First-principles data

We ran r²SCAN+rVV10 on initially unpassivated rhodium (111) surface with fluorine adsorbed to an areal density of 16.1 atoms/nm² (in-plane supercell area: 0.75 nm2) (remark: a rebuilt layer, which a real surface needn't reach; from a provisional projection; r2SCAN+rVV10's magnetism here may be an artefact) and found that its average back-bond ICOHP to Rh before surface modification (bonds that stay intact, surface Rh that receives 1 added F) is -1.27 eV and its avg. ICOHP (Rh–Rh back bonds, intact), after modification, surface Rh bound to 1 added F is -1.26 eV.